DFT results

PBE predicts that Pb₃ZnSe₄ in P3m1, trigonal (remark: doubtful: it includes the strain energy of another functional's geometry) has a ΔEf of -0.44 eV/atom.